Simulation summary

Calculations on one HCl molecule in amorphous SiO2 of low density with transition-state theory on r2SCAN+rVV10 (remark: not checked against measurements; the glass is a bond-switching model; may hold only below about 10^5 Pa; uncertain by an order of magnitude or more; a real film may be far more permeable; in some cells the top is approximate, as no saddle converged) yield a log10 of the permeability in mol/(m s Pa) (dilute gas, 25 °C, median over 5 cells) of -14.5. Calculations on one CH4 molecule in hydrogenated amorphous silicon carbide (SiC:H) with 42% H (modelled as Si40C44H60) (at one cell's bottleneck, in a ring of 9 Si and 9 C atoms, centred 1.53 Å from the nearest atom of the undisturbed glass, closest contact H to H 1.67 Å) with transition-state theory on r2SCAN+rVV10 (remark: not checked against measurements; the glass is a bond-switching model; uncertain by an order of magnitude or more; a real film may be far more permeable) yield a log10 of the permeability in mol/(m s Pa) (that cell's, dilute gas, 25 °C) of -59.9, a log10 of the permeability in mol/(m s Pa) (that cell's, dilute gas, 200 °C) of -43.5 and a log10 of the permeability in mol/(m s Pa) (that cell's, dilute gas, 400 °C) of -35.1. Calculations on one H2 molecule in Nb₂O₅ (amorphous) (closest guest–host pair H···O at 2.04 Å, in one cell's bottleneck, bounded by a ring of 6 Nb plus 6 O and centred 2.03 Å from the nearest atom of the glass without the guest) with transition-state theory on r2SCAN+rVV10 (remark: not checked against measurements; a learned potential made the glass; uncertain by an order of magnitude or more; a real film may be far more permeable) yield a log10 of the permeability in mol/(m s Pa) (that cell's, dilute gas, 25 °C) of -28.9, a log10 of the permeability in mol/(m s Pa) (that cell's, dilute gas, 200 °C) of -23.2 and a log10 of the permeability in mol/(m s Pa) (that cell's, dilute gas, 400 °C) of -20.3. Calculations on one N2 molecule in amorphous Si:H at 10 at.% H concentration (cell composition H₁₂Si₁₀₈) (at the bottleneck of a single glass model, 11-ring of Si atoms, centered 1.91 Å from the nearest atom of the undeformed glass, closest gas–glass pair N–H at 2.22 Å) with transition-state theory on r2SCAN+rVV10 (remark: not checked against measurements; a learned potential made the glass; bonds of the glass change; for the intact gas, which may also react with the glass; the gas is partly an ion, which semilocal DFT favours; uncertain by an order of magnitude or more; a real film may be far more permeable) yield a log10 of the permeability in mol/(m s Pa) (that cell's, dilute gas, 25 °C) of -80.0, a log10 of the permeability in mol/(m s Pa) (that cell's, dilute gas, 200 °C) of -56.1 and a log10 of the permeability in mol/(m s Pa) (that cell's, dilute gas, 400 °C) of -44.0. Calculations on one HCl molecule in carbon-doped oxide (SiCOH) with one CH3 for every three Si (amorphous Si₃₀C₁₀O₅₅H₃₀ model) with transition-state theory on rev-vdW-DF2 on r2SCAN+rVV10 geometries (remark: not checked against measurements; the glass is a bond-switching model; may hold only below about 10^5 Pa; uncertain by an order of magnitude or more; a real film may be far more permeable; in some cells one of the path's saddles is unconfirmed, so the barrier may be too low, or the top is approximate, as no saddle converged, or what the saddle joins is unconfirmed, or a lower path may be missing) yield a log10 of the permeability in mol/(m s Pa) (dilute gas, 25 °C, median over 5 cells) of -22.8. With transition-state theory on rev-vdW-DF2 on r2SCAN+rVV10 geometries, we obtain for one triplet O2 molecule in carbon-doped oxide (SiCOH) with two CH3 for every three Si (amorphous Si₂₇C₁₈O₄₅H₅₄ model) (remark: not checked against measurements; the glass is a bond-switching model; the search can miss sites where the gas takes an electron or reacts; uncertain by an order of magnitude or more; a real film may be far more permeable; in some cells what the saddle joins is unconfirmed, or the top is approximate, as no saddle converged, or the gas only turns or shifts at the saddle) a log10 of the permeability in mol/(m s Pa) (dilute gas, 25 °C, median over 5 cells) of -18.0, a log10 of the permeability in mol/(m s Pa) (dilute gas, 200 °C, median over 5 cells) of -16.6 and a log10 of the permeability in mol/(m s Pa) (dilute gas, 400 °C, median over 5 cells) of -15.8. Calculations on one He atom in GeS₂ (amorphous) (closest guest–host pair He···S at 2.76 Å, in one cell's bottleneck, bounded by a ring of 9 Ge plus 9 S and centred 2.38 Å from the nearest atom of the glass without the guest) with transition-state theory on r2SCAN+rVV10 (remark: not checked against measurements; a learned potential made the glass; uncertain by an order of magnitude or more; a real film may be far more permeable) yield a log10 of the permeability in mol/(m s Pa) (that cell's, dilute gas, 25 °C) of -17.7, a log10 of the permeability in mol/(m s Pa) (that cell's, dilute gas, 200 °C) of -15.9 and a log10 of the permeability in mol/(m s Pa) (that cell's, dilute gas, 400 °C) of -15.0. With transition-state theory on r2SCAN on r2SCAN+rVV10 geometries, we obtain for one H2O molecule in glassy SiO_x at x = 1.5 (Si₄₄O₆₆ structural model) (remark: not checked against measurements; the glass is a bond-switching model; uncertain by an order of magnitude or more; a real film may be far more permeable) a log10 of the permeability in mol/(m s Pa) (dilute gas, 200 °C, median over 5 cells) of -21.4, a log10 of the permeability in mol/(m s Pa) (dilute gas, 400 °C, median over 5 cells) of -19.8 and a log10 of the permeability in mol/(m s Pa) (dilute gas, 900 °C, median over 5 cells) of -18.0. Calculations on one Kr atom in H-containing amorphous SiOCN (11 at.% H, simulated as Si₄₀O₄₀N₁₈C₁₀H₁₄) (at one supercell's bottleneck, ringed by 7 Si, 2 N and 5 O atoms and centred 1.83 Å from the nearest atom of the empty host, with a closest Kr–O contact of 2.57 Å) with transition-state theory on r2SCAN+rVV10 (remark: not checked against measurements; the glass is a bond-switching model; uncertain by an order of magnitude or more; a real film may be far more permeable) yield a log10 of the permeability in mol/(m s Pa) (that cell's, dilute gas, 200 °C) of -51.4 and a log10 of the permeability in mol/(m s Pa) (that cell's, dilute gas, 400 °C) of -40.5. With transition-state theory on r2SCAN+rVV10, we obtain for one H2O molecule in bridged organosilica glass (SiCOH) with 25% CH₂ and 75% O bridges (simulated as Si₃₂C₁₆O₄₈H₃₂) (at the diffusion bottleneck of one model cell, within a ring of 9 silicon, 3 carbon and 6 oxygen atoms, centred 0.74 Å from the nearest atom of the undistorted glass, with a closest contact of 1.85 Å between H and H) (remark: not checked against measurements; the glass is a bond-switching model; uncertain by an order of magnitude or more; a real film may be far more permeable) a log10 of the permeability in mol/(m s Pa) (that cell's, dilute gas, 200 °C) of -20.0 and a log10 of the permeability in mol/(m s Pa) (that cell's, dilute gas, 400 °C) of -18.5. With transition-state theory on PBE0-D3(BJ) on r2SCAN+rVV10 geometries, we obtain for one HF molecule in borophosphosilicate glass with three B and two P to 14 Si (modelled as Si28B6P4O75) (remark: not checked against measurements; the glass is a bond-switching model; for the intact gas, which may also react with the glass; uncertain by an order of magnitude or more; a real film may be far more permeable) a log10 of the permeability in mol/(m s Pa) (dilute gas, 200 °C, median over 5 cells) of -15.8, a log10 of the permeability in mol/(m s Pa) (dilute gas, 400 °C, median over 5 cells) of -15.6 and a log10 of the permeability in mol/(m s Pa) (dilute gas, 900 °C, median over 5 cells) of -15.3. With transition-state theory on r2SCAN+rVV10, we obtain for one HF molecule in hydrogenated amorphous SiCN with 21 atomic percent hydrogen (simulated as Si₄₆N₃₂C₂₆H₂₈) (at the diffusion bottleneck of one model cell, within a ring of 9 silicon, 4 carbon and 5 nitrogen atoms, centred 1.35 Å from the nearest atom of the undistorted glass, with a closest contact of 1.80 Å between H and H) (remark: not checked against measurements; the glass is a bond-switching model; may hold only below about 10^-1 Pa; for the intact gas, which may also react with the glass; uncertain by an order of magnitude or more; a real film may be far more permeable) a log10 of the permeability in mol/(m s Pa) (that cell's, dilute gas, 25 °C) of -30.9.